With r²SCAN+rVV10, we obtain for a Si atom (in C3H9Si; bonded to 3 C, and to O of the surface) of the adsorbed product of the step SiMe3(NMe2) → SiMe3* + NMe2* on bare (0001) surface of α-Al$_2$O$_3$ (coverage 0.73 per nm²) (remark: the product may have lower forms) a silicon–carbon bond length of 1.86 Å, a Si–O(surf) bond length of 1.77 Å and a height along the surface normal, measured from the adsorbate-free slab's topmost heavy atom of 1.8 Å.
With r²SCAN+rVV10, we obtain for a surface Si atom (bonded to C and 3 Si; 1.9 Å below the surface's top heavy atom; one of 9 alike) of CH$_3$-terminated Si(111) (one CH$_3$ per surface Si atom) a silicon–carbon bond length of 1.91 Å, a shortest Si-Si bond distance of 2.35 Å and a length of the longest silicon–silicon bond of 2.36 Å.